DFT results

transition-state theory on optB88-vdW//r2SCAN+rVV10 (no better than guessing on published processes) predicts that the initial uptake of HfCl4 with no inhibitor on bare Cu(111) versus α-cristobalite SiO2(101) with 4.9 Si-H per nm² (precursor at 10 Pa) (remark: r2SCAN+rVV10 missed its lab check on sticking probabilities; first steps on ideal surfaces, not a film's selectivity; the limits are for a further step that takes 1 s or no time; this approach missed its lab check on selectivity) has a lower limit of log10 of the uptake rate on Cu(111) over that on H-terminated cristobalite (150 °C) of 5, a lower limit of log10 of the uptake rate on Cu(111) over that on H-terminated cristobalite (250 °C) of 1.9, a lower limit of log10 of the uptake rate on Cu(111) over that on H-terminated cristobalite (350 °C) of -0.3, a upper limit of log10 of the uptake rate on Cu(111) over that on H-terminated cristobalite (150 °C) of 25.2, a upper limit of log10 of the uptake rate on Cu(111) over that on H-terminated cristobalite (250 °C) of 23.7 and a upper limit of log10 of the uptake rate on Cu(111) over that on H-terminated cristobalite (350 °C) of 22.7.